Computed values

| formula | space group | case | functional | volume per atom [Å³ per atom] |
|---|---|---|---|---|
| Pb3Se4 | Pbam, orthorhombic | - | MACE-MPA-0 (machine-learned potential) | 31.7 |
| Li3AgAl4O8 | R-3m, rhombohedral | - | DFT-HSE06 | 10.1 |
| Mg5Ag6Pb | Immm, orthorhombic | - | DFT-PBEsol | 18.5 |
| Pb3Zn2S5 | R3m | - | rev-vdW-DF2 | 24.5 |
| SrHOF | P63mc, hexagonal | - | SevenNet-0 (machine-learned potential) | 14.0 |
| C5H5FBrN | P21/m, monoclinic | 3 GPa | rVV10 | 10.2 |
| ScCo5 | P6/mmm | - | DFT-PBEsol | 12.4 |
| ordered Ta0.6Nb0.4C | Immm, orthorhombic | biaxial ε_∥ = +1.5%, (010) plane | PET-OMat-S (machine-learned potential) | 11.6 |